r2SCAN run on Li2Cu3Ag (R-3m) finished: density = 5.89 g cm⁻³, E_hull (compound itself excluded from the hull) = 57 meV per atom, energy of cohesion = 2.97 eV atom⁻¹, density of states at the Fermi level = 0.32 per eV per atom
r²SCAN+rVV10 run on DyGaI3Br (P21/c) finished: density = 4.86 g cm⁻³, E_hull (compound itself excluded from the hull) = 60 meV per atom
r2SCAN run on Hf-Ti compound Hf3Ti (P-6m2, No. 187) finished: density = 11.44 g cm⁻³, E_hull (compound itself excluded from the hull) = 46 meV per atom, energy of cohesion = 5.90 eV atom⁻¹, density of states at the Fermi level = 0.68 per eV per atom
r2SCAN run on MgHf4TiCo5Sb5Te (P3m1) finished: density = 9.02 g cm⁻³, energy of cohesion = 4.77 eV atom⁻¹